First-principles data

Cs4Rb4ZnHgBi4 (C2/m) | r2SCAN | Cs2Rb2HgBi2–Cs2Rb2ZnBi2 mixing energy (R-3m endmembers as reference) 0.756 meV per atom